{"formula": "(1 0 0)-oriented SrSn2Te3 surface", "sg": "#71", "case": "9.1-Å-thick slab", "xc": "DFT-HSE06", "computed direct band gap [eV]": 1.381}